Simulation summary

MgHfBi (space group P4/nmm), (100) surface, 6.5 Å film by DFT-LDA => average DOS within approximately ±0.2 eV of the Fermi level 0.749 states/eV per atom
tetragonal Nb2Pd (100) surface (space group I4/mcm, No. 140), 9.5 Å film by r2SCAN meta-GGA => average DOS within approximately ±0.2 eV of the Fermi level 1.109 states/eV per atom
tetragonal MoNbV2 (110) surface (space group P4/mmm, No. 123), 8.7 Å film by MS-B86bl => average DOS within approximately ±0.2 eV of the Fermi level 1.169 states/eV per atom
monoclinic Fe4NiPd2Pt2 (100) surface (space group C2/m, No. 12), 5.4 Å film by r2SCAN meta-GGA => average DOS within approximately ±0.2 eV of the Fermi level 0.687 states/eV per atom, DOS spin polarization near EF -57.67 %, maximum spin magnetic moment on a single atom 3.317 Bohr magnetons
Co2Al3 (space group R-3m), (10-11) surface, 4.7 Å film by r2SCAN+rVV10 => average DOS within approximately ±0.2 eV of the Fermi level 0.388 states/eV per atom, maximum spin magnetic moment on a single atom 1.863 Bohr magnetons
AgAs2Sc, film, in (101) orientation,, about 11 Å thick (on the ordered crystal's own axes), with Pd for the outermost Ag by r2SCAN meta-GGA => average DOS within approximately ±0.2 eV of the Fermi level 0.415 states/eV per atom
orthorhombic InSn (001) surface (space group Pmmn, No. 59), 6.7 Å film by r2SCAN meta-GGA => average DOS within approximately ±0.2 eV of the Fermi level 0.360 states/eV per atom
Mg2Au3Ag3 (space group Immm) by mBEEF => average DOS within approximately ±0.2 eV of the Fermi level 0.279 states/eV per atom